Calculated properties

crystal  symmetry  system  functional  remark  result
H-covered Si(001)-2×1  -  band of the scissor of SiH2 bonded to two Si (2 modes per cell) at the reacting site before the step H* + H* → H2(g) (with one atom from each of two neighbouring top atoms that aren't dimerised (SiH-H and SiH-H); each site atom also has an outer H), 2.4 nm² cell  r2SCAN+rVV10  -  lowest harmonic normal-mode frequency within the band 902 1/cm; highest harmonic frequency in the band 921 1/cm; harmonic IR band position for out-of-plane polarization 921 1/cm; harmonic vibrational frequency (E ∥ surface) 902 1/cm
Cu2O(100) with 5.6 bridging OH per nm² (a model of copper's native oxide)  -  reaction O-H* + Ru(tmm)(CO)3 → O-Ru(CO)3(tmm·H)* (Ru(tmm)(CO)3 = tricarbonyl(trimethylenemethane)ruthenium), 1.43 nm² cell  HSE06-D3(BJ)//r2SCAN+rVV10  not checked against measurements  reaction energy before product desorption, relative to the separated reactants -0.04 eV
gas-phase reaction between Pt(CH3)2(CO)2 and atomic H yielding Pt(CH2)(CH3)(CO)2 and H2 by abstraction  -  -  PW6B95-D3(BJ)//ωB97X-D3(BJ)  the same calculation in ωB97M-V missed its lab check on transition metals' reaction enthalpies  298 K reaction enthalpy -26.4 kJ mol⁻¹
RuO4 → RuO3 + O (gas phase)  -  -  PBE0-D3(BJ)//ωB97X-D3(BJ)  not checked against measurements  bond dissociation energy (BDE) at 0 K 3.77 eV
a-InGaZnO (In:Ga:Zn = 1:3:6)  -  O vacancy (charge +1; the missing O was bonded to 1 Ga and 3 Zn; nearest metals Zn at 2.1 Å, Zn at 2.2 Å, Zn at 2.5 Å, Ga at 2.5 Å and Ga at 3.1 Å)  DFT-HSE06  not checked against measurements; a learned potential made the glass  E(q) − [E(q+1) + E(q−1)]/2 (positive means charge state q is never stable) 0.99 eV
free-standing HfO2 slab (parent phase: non-polar orthorhombic Pbcn, orientation: (110), cation layers: 2)  -  Miller indices referred to a 4.9 × 5.7 × 5.2 Å cell, clean surface  HSE06 on r2SCAN+rVV10 geometries  not checked against measurements  surface formation energy (mean of both faces) 1.38 J/m²; relative energy with the bulk monoclinic (P21/c) phase set to zero 910.5 meV per cation; parent bulk phase energy with the monoclinic (P21/c) bulk set to zero 65.5 meV per cation; unsigned vacuum potential jump ΔV_vac between opposite faces 0.00 eV
Ge vacancy close to the interface of a Si0.5Ge0.5 epilayer pseudomorphically strained to Si(001)  -  depth in Si0.5Ge0.5 = 4.9 Å relative to interface 1, first-shell neighbours 2×Ge, 2×Si  DFT-HSE06  one site in one model  net magnetic moment (spin only) in charge state -2 0.00 μ_B; shortest Si-Ge internuclear distance across the vacancy with the defect in charge state -2 2.63 Å
H at an interstitial site in low-density amorphous InGaZnO4, ρ = 4.75 g cm⁻³  -  mean value over samples  DD-PBE0 + transition-state theory with r2SCAN prefactors  a learned potential made the glass; the activation energy is too high, to judge by measurements  log10 of the defect diffusion coefficient in cm²/s for charge state +1 at 100 °C -22.3; log10 of the defect diffusion coefficient in cm²/s for charge state +1 at 200 °C -17.9; log10 of the defect diffusion coefficient in cm²/s for charge state +1 at 300 °C -15.1; log10 of the defect diffusion coefficient in cm²/s for charge state +1 at 400 °C -13.1
4H-SiC  -  I dopant on a C site, 2b site, CN = 4 (Si), d_avg = 1.88 Å  DFT-r2SCAN  this charge state isn't settled  closest iodine–silicon distance, charge state -1 2.40 Å; displacement of I from the lattice site in charge state -1 0.07 Å
gaseous Se(OH)⁺  -  triplet, cation of: hydroxoselenium  ωB97M-V//ωB97X-D3(BJ)  the singlet is spin-contaminated, so the true gap is probably about twice this  ΔE(triplet → singlet) excluding zero-point energy 0.29 eV
single Cu adatom at an A-type step on Cu(111) with 50% In in the edge row, at every other site  -  -  r2SCAN+rVV10  this method missed its lab check on metal adatoms; the adatom is metastable, as it's lower once it enters or rearranges the surface; the added element's arrangement is assumed  adsorption energy at the step foot, relative to the free atom (negative = bound) -3.833 eV
NO* → N* + O* on Rh(211)  -  -  rev-vdW-DF2  this method missed its lab check  energy barrier for the surface reaction from the adsorbed initial state 0.57 eV
zinc-blende SiGe  #216  defect pair of a P dopant on a Ge site and the Si vacancy, an ordered alloy, charge 0, spin 1/2, about Cs symmetry, nucleus: Ge with 3 Si at 2.40 Å, with the most spin  DFT-HSE06  -  local spin population from Voronoi analysis 0.449 electrons; s-projected spin magnetization within the atom's PAW sphere 0.051 electrons; local p-channel spin population (PAW-sphere projection) 0.203 electrons; integrated d spin density inside the atomic PAW sphere -0.001 electrons
scandium–rhenium neutral-atom pair in isolation  -  lowest state identified, atoms colliding head-on, vs. initial relative kinetic energy  scalar-relativistic Hartree-Fock  not checked against measurements; lacks spin-orbit coupling, which matters here  distance of closest approach r_0 at E = 10 eV 1.609 Å; distance of closest approach r_0 at E = 30 eV 1.340 Å; distance of closest approach r_0 at E = 100 eV 1.071 Å
Σ17(334)[1-10] STGB in fcc Al  -  -  PBEsol + Landauer transport  the same calculation in r2SCAN missed its lab check  areal resistance 0.279 fΩ m²; mean electron reflection probability 29.1 %; G/A (Landauer) 1.045 ×10¹⁵ S/m²
SiO2 on relaxed Si0.25Ge0.75(001)  -  Si atom (bonded to 1 O at 1.68 Å, 2 Si at 2.36 to 2.44 Å and 1 Ge at 2.37 Å; 0.7 Å into the Si0.25Ge0.75 from the interface) in a stack  DFT-HSE06  one small model of the interface; the alloy is an ordered stand-in  ground-state Si partial charge from intrinsic atomic orbitals 0.50 e